Computed values

HSE06 predicts that MgSn2As2(11-20) surface (space group #166) (4.0 Å film) (remark: doubtful: this k-mesh is coarse for a metal) has an IP of 4.64 eV.

HISS predicts that a 2D sheet of NbSn2S6 (space group #12) (1 layer) has a calculated band gap Eg of 0.00 eV.